We ran HSE06 ΔSCF on r2SCAN+rVV10 geometries on an I atom (bonded to 2 Zr of the surface) of reacted TiI4 (split into I3Ti (on O and Zr) and I (on Zr)) on bare monoclinic-phase ZrO2 (-111) substrate (adsorbed at an areal density of 0.75/nm²) (remark: not checked against measurements; other products may be lower) and found that its core-level I 3d5/2 binding-energy shift (relative to I bonded to Ti in gaseous titanium tetraiodide) is -2.28 eV.
We ran PBEsol ΔSCF on r2SCAN+rVV10 geometries on an I atom (bonded to Ti of the surface; one of 4 alike) of intact adsorbed SiI4 on bare, unpassivated (100) TiN (adsorbed at an areal density of 0.86/nm²) (remark: not checked against measurements; partly dissociated, with a bond stretched by over 18%; at best metastable, as a reacted form is lower) and found that its core-level I 3d5/2 binding-energy shift (relative to I bonded to Si in gaseous SiI4, after adding the adsorbate-free surface's work function) is -4.47 eV.
We ran all-electron r2SCAN ΔSCF on r2SCAN+rVV10 geometries on an I atom (bonded to Ti; one of 4 alike) of gaseous titanium tetraiodide (TiI4) (isolated molecular species) and found that its core-level I 3d5/2 binding-energy shift (relative to I bonded to H in gaseous HI) is -1.31 eV.
When an I atom (in I2Si; bonded to Si, and to Ta of the surface; one of 2 alike) of reacted SiI4 (split into I2Si (on Ta) and 2 × I (on Ta)) on structurally distorted (100)-oriented cubic TaN with a bare surface (adsorbed at an areal density of 0.65/nm²) is calculated with r2SCAN ΔSCF on r2SCAN+rVV10 geometries (remark: not checked against measurements; the thin slab distorts; the surface is metastable, as it has a lower form; the slab is probably too thin, so it may be 0.4 eV off; other products may be lower), the core-level I 3d5/2 binding-energy shift (relative to I bonded to Si in gaseous SiI4, after adding the adsorbate-free surface's work function) is -3.53 eV, the initial-state part of the I 3d5/2 shift (relative to I bonded to Si in gaseous SiI4, after adding the adsorbate-free surface's work function) is -1.37 eV and the final-state (screening) part of the I 3d5/2 shift (relative to I bonded to Si in gaseous SiI4, after adding the adsorbate-free surface's work function) is -2.16 eV.
When an I atom (bonded to Hf; one of 3 alike) of intact adsorbed HfI4 on HfO2(-111) (monoclinic, fluorinated, F coverage 18.3 nm⁻²) (adsorbed at an areal density of 0.76/nm²) is calculated with HSE06 ΔSCF on r2SCAN+rVV10 geometries (remark: not checked against measurements; the surface is metastable, as it has a lower form; at best metastable, as a reacted form is lower; a bond of the surface opens), the core-level I 3d5/2 binding-energy shift (relative to I bonded to Hf in gaseous HfI4) is -1.14 eV.
When an I atom (bonded to Si of the surface) of reacted SiH2I2 (split into FH2ISi (with F from the slab, with no bond to the surface) and I (on Si)) on Si(100)-(2×1):F with F–Si–Si–F dimers (adsorbed at an areal density of 0.85/nm²) is calculated with HSE06 ΔSCF on r2SCAN+rVV10 geometries (remark: not checked against measurements; other products may be lower), the core-level I 3d5/2 binding-energy shift (relative to I bonded to Si in gaseous SiH2I2) is -0.86 eV.